Relaxed structures from a DFT study of the gas-phase reaction Ru(C2H5)Cp(CO)2 + Si(OH)(OSiH3)3 → Ru(OSi(OSiH3)3)Cp(CO)2 + C2H6; second reactant: a molecular model of a lone silanol, surface modeled: silica

They can include metastable forms and fragments. Learned potentials proposed many of the starting structures.

A free molecule (7 C, 14 H, 6 O, 1 Ru and 4 Si atoms, singlet), relaxed in ωB97X-D3(BJ):
32
pbc="F F F"
Ru 0.312 -1.339 -0.943
C -0.124 -2.444 0.946
H 0.4 -2.286 1.887
C -1.324 -1.799 0.542
H -1.828 -1.009 1.098
C -1.704 -2.279 -0.741
H -2.588 -1.98 -1.301
C -0.723 -3.26 -1.139
H -0.734 -3.84 -2.062
C 0.245 -3.363 -0.103
H 1.104 -4.034 -0.095
C 2.187 -1.152 -0.803
O 3.32 -1.085 -0.695
C 0.336 -0.964 -2.801
O 0.322 -0.776 -3.925
O 0.148 0.701 -0.676
Si -0.206 1.406 0.703
O 0.374 0.633 2.029
Si 1.884 0.552 2.655
H 2.886 1.075 1.691
H 1.965 1.317 3.923
H 2.197 -0.876 2.937
O 0.415 2.921 0.685
Si 1.31 3.61 -0.511
H 1.705 4.963 -0.043
H 0.521 3.741 -1.763
H 2.538 2.819 -0.785
O -1.825 1.502 0.953
Si -2.997 1.759 -0.165
H -3.361 0.477 -0.828
H -2.554 2.725 -1.202
H -4.199 2.285 0.529

The reactants' complex (9 C, 20 H, 6 O, 1 Ru and 4 Si atoms, singlet), relaxed in ωB97X-D3(BJ):
40
pbc="F F F"
Ru 0.453 -1.283 -1.551
C -1.07 0.011 -2.315
H -1.747 0.277 -1.486
H -0.648 0.964 -2.674
C -1.902 -0.622 -3.431
H -2.363 -1.571 -3.114
H -2.722 0.048 -3.748
H -1.297 -0.84 -4.325
C 0.861 -3.439 -1.046
H 1.646 -4.022 -1.526
C -0.499 -3.313 -1.507
H -0.93 -3.8 -2.381
C -1.192 -2.488 -0.578
H -2.238 -2.189 -0.647
C -0.278 -2.07 0.429
H -0.508 -1.452 1.294
C 0.996 -2.676 0.139
H 1.902 -2.562 0.732
C 1.455 0.209 -1.078
O 2.084 1.121 -0.775
C 1.176 -1.243 -3.272
O 1.619 -1.242 -4.329
O -1.125 1.115 0.958
H -0.833 0.66 0.158
Si -0.004 1.66 2.01
O 1.144 0.527 2.219
Si 2.767 0.453 2.461
H 3.037 0.194 3.897
H 3.298 -0.679 1.659
H 3.426 1.713 2.045
O 0.701 3.03 1.524
Si 0.785 4.036 0.229
H 2.21 4.263 -0.111
H 0.077 3.44 -0.932
H 0.148 5.329 0.58
O -0.783 1.934 3.402
Si -2.114 1.275 4.105
H -2.132 -0.197 3.891
H -3.348 1.868 3.536
H -2.049 1.56 5.559
